Computed values

DFT (PBEsol) run on Y2InN3 in I4/mmm, tetragonal finished: B0 = 168 GPa